Simulation summary

Within r2SCAN, fluorite-type NiSi₂(111) (Si termination) annealed after random deposition of 15.9 oxygen atoms per nm² (mean of 2 samples, cut with its top layer 0.78 Å above the next (Ni) layer, 151 Å² surface cell) (remark: not checked against measurements) is found to have a fraction of reflected electrons that keep their in-plane wavevector of 0.57 and a fraction of electrons reflected into another band of 0.35. Within r2SCAN, fcc Ir(100) under a thin melt-quenched Si3N4 layer (layer of 47 atoms per nm², mean of 2 samples, 118 Å² surface cell) (remark: not checked against measurements; a learned potential made the layer) is found to have a fraction of reflected electrons that keep their in-plane wavevector of 0.24 and a fraction of electrons reflected into another band of 0.48. fcc Ir(100) surface with one Ru adatom per surface cell (118 Å² surface cell) was studied in r2SCAN (remark: not checked against measurements), where its fraction of reflected electrons that keep their in-plane wavevector equals 0.67 and its fraction of electrons reflected into another band equals 0.30. randomly deposited and annealed fluorine on BCC W(100) (surface density 8.1 atoms/nm²) (mean of 2 samples, 161 Å² surface cell) was studied in r2SCAN (remark: not checked against measurements; the bare face reconstructs in this cell), where its fraction of reflected electrons that keep their in-plane wavevector equals 0.70 and its fraction of electrons reflected into another band equals 0.34.